First-principles data

r²SCAN gives the (11-20) face of Co3Ni2 (space group No. 166) (6.1 Å thick film) a surface energy σ of 2.55 J m-2.
HSE06+D3 gives a 2D sheet of Zr3S3Se2Te (space group No. 8) (2-layer) (remark: doubtful) an ionisation energy of 5.54 eV.
PBEsol+DMFT gives Co8In (space group No. 139) a maximum PM-phase persistent d-shell moment of 0.826 μB, a largest instantaneous d-shell magnetic moment of 1.605 μB and a QP mass enhancement of 2.294.
HSE gives the (100) face of InGa2As2Sb (space group No. 44) (6.3 Å thick film) a calculated Eg of 0.75 eV.
GGA-PBEsol predicts that Nb2CuC MAX phase has an electronic DOS in a window of about ±0.4 eV centered on the Fermi energy of 0.669 states/eV per atom.
HSE12 predicts that Ir substituting for Os in OsHCl6 (space group C2/m) (1 in 4) has a calculated occupied-unoccupied gap of 1.178 eV, a total spin moment ms of the cell of 1 μB and a largest atomic spin magnetic moment of 1.856 μB.
GGA-PBEsol gives vanadium at a substitutional site in ruthenium metal (with 6.25% vanadium) an electronic DOS in a window of about ±0.4 eV centered on the Fermi energy of 0.817 states/eV per atom.
r²SCAN+rVV10 predicts that CsCr5S8 (space group C2/m) (remark: not the ground state) has a largest atomic spin magnetic moment of 2.926 μB.
MS-PBEl gives Ag4Cu (space group No. 15) an electronic DOS in a window of about ±0.2 eV centered on the Fermi energy of 0.260 states/eV per atom.
PET-MAD-S 1.6 (machine-learned potential) predicts that Ga4Se3STe2 (space group No. 8) has a polycrystalline transverse sound velocity of 2.026 km/s and a θD from the mean sound velocity of 219.1 K.
HSE12s gives Ge_{Pt} in L12 Pt3In (space group No. 221) (1 out of 24) an electronic DOS in a window of about ±0.4 eV centered on the Fermi energy of 0.391 states/eV per atom.
HSE predicts that the (110) surface of LiMgN (space group F-43m) (7.0 Å film) has an ionisation energy of 4.63 eV.
HISS predicts that ZrCu2Ga (space group No. 225) has a calculated Eg of 0.00 eV.
HSE gives the (001) face of strontium molybdate(VI) (space group No. 14) (10.5 Å thick film) a mean nearest-neighbour distance of 1.877 Å, a geometric slab thickness excluding atomic radii of 10.16 Å and a min. internuclear distance of 1.721 Å.
HSE predicts that Cu_{Ag} in Ca2AgAl7 (space group No. 115) (1 out of 4) has an electronic DOS in a window of about ±0.4 eV centered on the Fermi energy of 0.204 states/eV per atom.
PBEsol+DMFT gives the (110) face of HfRhCoGa (space group No. 216) (6.5 Å thick film) a calculated Eg of 0.00 eV.